Calculated properties

Compound, Case, Functional, Remark, Result
Si–O bond-breaking step in the wet etching of SiO2 (modeled by the Si(OSiH3)F2-OSiH3 cluster) by aqueous HF with H3PO4, "3 additional explicit water molecules, 1 M preassociated etchant, associative pathway", r2SCAN-D4/SMD//B3LYP-D4, "this method missed its lab check; in ωB97M-V/SMD it lies below a neighboring minimum, so is no barrier from that side", "Gibbs energy of the second transition state relative to the separated reactants (H transfer, 25 °C) 27.8 kJ/mol"
aqueous-phase Si–O bond scission in the SiO2 model cluster Si(OH)2F-OSiH3 by H2O with the assistance of H2PO4⁻, "microsolvated by 3 extra waters, 1 mol/L etchant, associative route", ωB97M-V/SMD//B3LYP-D4, "this method missed its lab check; in ωB97M-V/SMD it lies below a neighboring minimum, so is no barrier from that side", "Gibbs energy of the second transition state relative to the separated reactants (H transfer, 25 °C) 31.0 kJ/mol"
H3O⁺-assisted Si–N scission of Si(OSiH3)(NH2)2-NHSiH3 (SiON cluster model) by HF in water, "3 additional explicit water molecules, 1 M preassociated etchant, associative pathway", r2SCAN-D4/SMD//B3LYP-D4, "this method missed its lab check; in ωB97M-V/SMD it lies below a neighboring minimum, so is no barrier from that side", "Gibbs energy of the second transition state relative to the separated reactants (2 H transfers, 25 °C) -62.6 kJ/mol; Gibbs energy of the fourth transition state relative to the separated reactants (H transfer, 25 °C) -83.3 kJ/mol"
the aqueous cleavage of the Si-Si bond of SiH(SiH3)(OH)-SiH3 (a cluster model of silicon) by F⁻, "3 further explicit waters, etchant at 1 mol/L, associative path", r2SCAN-D4/SMD//B3LYP-D4, "this method missed its lab check; no saddle was found, so a constrained structure stands in for it", "Gibbs energy of the second transition state relative to the separated reactants (Si-Si breaks, 25 °C) 56.3 kJ/mol"
the aqueous cleavage of the Si-N bond of Si(NHSiH3)2F-NHSiH3 (a cluster model of silicon nitride) by NH2O⁻, "3 further explicit waters, etchant at 1 mol/L, associative path", r2SCAN-D4/SMD//B3LYP-D4, "this method missed its lab check; in ωB97M-V/SMD it lies below a neighboring minimum, so is no barrier from that side", "Gibbs energy of the second transition state relative to the separated reactants (H transfer, 25 °C) 12.8 kJ/mol"
cleavage of the Si–Ge bond by aqueous F⁻ in the Si(GeH3)3-GeH3 cluster model of SiGe, "microsolvated by 3 extra waters, 1 mol/L etchant, associative route", ωB97M-V/C-PCM//B3LYP-D4, "this method missed its lab check; no saddle was found, so a constrained structure stands in for it", "Gibbs energy of the second transition state relative to the separated reactants (Si-Ge breaks, 25 °C) 87.2 kJ/mol"
"aqueous Si–O hydrolysis (cluster: SiF3-OSiH3, model for: SiO2, reagent: H2O, assisting species: H3PO4)", "microsolvated by 3 extra waters, 1 mol/L etchant, associative route", ωB97M-V/SMD//B3LYP-D4, "this method missed its lab check; in ωB97M-V/SMD it lies below a neighboring minimum, so is no barrier from that side", "Gibbs energy of the second transition state relative to the separated reactants (H transfer, 25 °C) 17.0 kJ/mol; Gibbs energy of the third transition state relative to the separated reactants (H transfer, 25 °C) 26.2 kJ/mol"
the aqueous cleavage of the Ge-O bond of GeH2(GeH3)-OH (a cluster model of germanium) by H3PO4, "3 further explicit waters, etchant at 1 mol/L, associative path", r2SCAN-D4/SMD//B3LYP-D4, "this method missed its lab check; no saddle was found, so a constrained structure stands in for it", "Gibbs energy of the second transition state relative to the separated reactants (Ge-O breaks, 25 °C) 18.9 kJ/mol"
acid-promoted hydrolysis of the Si–C linkage in Si(CH2SiH3)2(OH)–CH2SiH3 (model compound for SiC or SiCO) with aqueous H3O⁺, "microsolvated by 3 additional H2O, c(etchant) = 1 mol/L, dissociative path", r2SCAN-D4/SMD//B3LYP-D4, "this method missed its lab check; in ωB97M-V/SMD it lies below a neighboring minimum, so is no barrier from that side; probably too high, as the hydronium must stay beside the bond", "Gibbs energy of the second transition state relative to the separated reactants (Si-C breaks and H transfer, 25 °C) 118.1 kJ/mol; Gibbs energy of the third transition state relative to the separated reactants (H transfer, 25 °C) 97.4 kJ/mol"
Ge–H bond rupture by F⁻(aq) in the Ge model cluster GeH(GeH3)(OH)–H, "microsolvated by 3 extra waters, 1 mol/L etchant, associative route", r2SCAN-D4/SMD//B3LYP-D4, "this method missed its lab check; no saddle was found, so a constrained structure stands in for it", "Gibbs energy of the second transition state relative to the separated reactants (Ge-H breaks, 25 °C) 135.6 kJ/mol"
aqueous cleavage of the Si-O bond of Si(OH)2-O in the ring Si(OH)2O(SiH2O) (a cluster model of strained SiO2) by HF with H3O⁺, "3 additional explicit water molecules, 1 M preassociated etchant, associative pathway", ωB97M-V/SMD//B3LYP-D4, "this method missed its lab check; in ωB97M-V/SMD it lies below a neighboring minimum, so is no barrier from that side", "Gibbs energy of the second transition state relative to the separated reactants (Si-O breaks and H transfer, 25 °C) -19.1 kJ/mol"
cleavage by aqueous HF of the Si-O bond of the Si(OH)2-O unit in cyclic Si(OH)2O(SiH2O) (a model cluster for strained SiO2), "microsolvated by 3 extra waters, 1 mol/L etchant, associative route", r2SCAN-D4/SMD//B3LYP-D4, "this method missed its lab check; in ωB97M-V/SMD it lies below a neighboring minimum, so is no barrier from that side", "Gibbs energy of the second transition state relative to the separated reactants (Si-O breaks and H transfer, 25 °C) -34.2 kJ/mol"
acid-promoted hydrolysis of the Si–C linkage in Si(OH)3–CH2CH2SiH3 (model compound for SiC or SiCO) with aqueous H3O⁺, "microsolvated by 3 additional H2O, c(etchant) = 1 mol/L, dissociative path", ωB97M-V/C-PCM//B3LYP-D4, "this method missed its lab check; no saddle was found, so a constrained structure stands in for it; probably too high, as the hydronium must stay beside the bond", "Gibbs energy of the second transition state relative to the separated reactants (Si-O forms and H transfer, 25 °C) 113.2 kJ/mol"
the aqueous cleavage of the Si-N bond of SiH(NH2)2-NHSiH3 (a cluster model of hydrogen-rich nitride or polysilazane) by acid hydrolysis with H3O⁺, "3 further explicit waters, etchant at 1 mol/L, associative path", ωB97M-V/C-PCM//B3LYP-D4, "this method missed its lab check; in ωB97M-V/SMD it lies below a neighboring minimum, so is no barrier from that side", "Gibbs energy of the second transition state relative to the separated reactants (H transfer, 25 °C) -19.9 kJ/mol; Gibbs energy of the third transition state relative to the separated reactants (2 H transfers, 25 °C) -11.2 kJ/mol"
Si-O bond breaking by HF(aq) in SiO2 modeled as a Si(OH)F2-OSiH3 cluster, "microsolvated by 3 extra waters, 1 mol/L etchant, associative route", ωB97M-V/C-PCM//B3LYP-D4, "this method missed its lab check; in ωB97M-V/SMD it lies below a neighboring minimum, so is no barrier from that side", "Gibbs energy of the second transition state relative to the separated reactants (H transfer, 25 °C) 33.8 kJ/mol"
"aqueous cleavage of the Ga-O bond of Ga(OH)2(H2O)-OZn(OH)(H2O)2 (a cluster model of an oxide of In, Ga, Zn or Sn, such as IGZO or ITO) by oxalic acid", "pathway with the entering group first bound to the metal, at 1 M etchant with 3 more explicit waters", LC-ωPBE-D3(BJ)/SMD//B3LYP-D4, "this method missed its lab check; no saddle was found, so a constrained structure stands in for it; includes the metal's uptake of water; the metal may hold too few waters; forms with a further bridge, which can be much lower, were left out", "Gibbs energy of the second transition state relative to the separated reactants (Ga-O forms, 25 °C) -37.0 kJ/mol; Gibbs energy of the fourth transition state relative to the separated reactants (Ga-O breaks, 25 °C) -25.8 kJ/mol"
Si-O bond breaking by HF(aq) in SiO2 modeled as a Si(OH)3-OSiH3 cluster, "microsolvated by 3 extra waters, 1 mol/L etchant, associative route", ωB97M-V/SMD//B3LYP-D4, "this method missed its lab check; in ωB97M-V/SMD it lies below a neighboring minimum, so is no barrier from that side", "Gibbs energy of the second transition state relative to the separated reactants (H transfer, 25 °C) 40.1 kJ/mol; Gibbs energy of the third transition state relative to the separated reactants (Si-O breaks, 25 °C) 37.5 kJ/mol"
the aqueous cleavage of the Si-N bond of Si(NH2)3-NHSi(OH)3 (a cluster model of silicon nitride) by acid hydrolysis with H3O⁺, "3 further explicit waters, etchant at 1 mol/L, associative path", r2SCAN-D4/SMD//B3LYP-D4, "this method missed its lab check; in ωB97M-V/SMD it lies below a neighboring minimum, so is no barrier from that side", "Gibbs energy of the second transition state relative to the separated reactants (H transfer, 25 °C) -22.0 kJ/mol"
the aqueous cleavage of the Si-N bond of Si(NHSiH3)3-NH2 (a cluster model of silicon nitride) by water (helped by H2PO4⁻), "3 further explicit waters, etchant at 1 mol/L, associative path", LC-ωPBE-D3(BJ)/SMD//B3LYP-D4, "this method missed its lab check; in ωB97M-V/SMD it lies below a neighboring minimum, so is no barrier from that side", "Gibbs energy of the second transition state relative to the separated reactants (Si-N breaks, 25 °C) 6.9 kJ/mol"
aqueous cleavage of the Si-O bond of Si(OH)3-OAl(OH)3⁻ (a cluster model of a silicate of Al) by water (helped by H3PO4), "microsolvated by 3 extra waters, 1 mol/L etchant, associative route", PBE0-D3(BJ)/SMD//B3LYP-D4, "this method missed its lab check; in ωB97M-V/SMD it lies below a neighboring minimum, so is no barrier from that side; includes the metal's uptake of water; the metal may hold too few waters; forms with a further bridge, which can be much lower, were left out", "Gibbs energy of the second transition state relative to the separated reactants (H transfer, 25 °C) 45.1 kJ/mol"
rupture of the Si–N linkage of Si(NHSiH3)F2–NHSiH3 (a molecular model of silicon nitride) by HF and H3O⁺ acting together in water, "3 additional explicit water molecules, 1 M preassociated etchant, associative pathway", ωB97M-V/C-PCM//B3LYP-D4, "this method missed its lab check; in ωB97M-V/SMD it lies below a neighboring minimum, so is no barrier from that side", "Gibbs energy of the second transition state relative to the separated reactants (H transfer, 25 °C) 40.2 kJ/mol; Gibbs energy of the fourth transition state relative to the separated reactants (Si-O forms, 25 °C) -24.2 kJ/mol"
the aqueous cleavage of the Ge-Ge bond of GeH(SiH3)2-GeH3 (a cluster model of SiGe) by HF2⁻, "3 further explicit waters, etchant at 1 mol/L, direct path with no adduct", r2SCAN-D4/SMD//B3LYP-D4, "this method missed its lab check; no saddle was found, so a constrained structure stands in for it; a structure keeps a stray imaginary mode", "Gibbs energy of the second transition state relative to the separated reactants (Ge-O forms and H transfer, 25 °C) 157.7 kJ/mol"
silicon nitride wet-etch step in which H2O cleaves the Si-N bond of the model cluster Si(NH2)2F-NHSiH3 in aqueous solution, "1 further explicit water, in pure water, associative path", ωB97M-V/SMD//B3LYP-D4, "this method missed its lab check; in ωB97M-V/SMD it lies below a neighboring minimum, so is no barrier from that side", "Gibbs energy of the second transition state relative to the separated reactants (H transfer, 25 °C) 41.9 kJ/mol; Gibbs energy of the third transition state relative to the separated reactants (H transfer, 25 °C) 42.4 kJ/mol"
aqueous-phase F⁻ attack that cleaves the Si–N bond of the SiN_x model cluster Si(NHSiH3)2(OH)-NHSiH3, "microsolvated by 3 extra waters, 1 mol/L etchant, associative route", r2SCAN-D4/SMD//B3LYP-D4, "this method missed its lab check; in ωB97M-V/SMD it lies below a neighboring minimum, so is no barrier from that side", "Gibbs energy of the second transition state relative to the separated reactants (H transfer, 25 °C) 44.9 kJ/mol; Gibbs energy of the third transition state relative to the separated reactants (Si-N breaks and H transfer, 25 °C) 50.4 kJ/mol"